Calculated properties

formula	symmetry	method	remark	result
Ca2(SO3)(SO4)	P-1	r2SCANh	-	calculated least direct gap 6.54 eV; density 3.07 g/cm³; energy above competing phases 59 meV/atom
TaS2	P63/mmc	PBE	-	calculated band gap 0.00 eV
Ba4Ti2O7	C2/m	r2SCAN	the magnetic order is undecided	net moment 0.01 μB per atom
Sr2CaZnSn2	Pmc21	HSE06	-	calculated band gap 0.16 eV
CuScS2	P3m1	r2SCAN+D4	-	energy of formation -1.51 eV per atom
orthorhombic YFeO3	-	r2SCAN	-	energy of formation -2.81 eV per atom
Li3PaSe4	I4/mmm	r2SCAN+rVV10	-	energy of formation -1.48 eV per atom
NaNbO2	P63/mmc	r2SCAN	-	net moment 0.00 μB per atom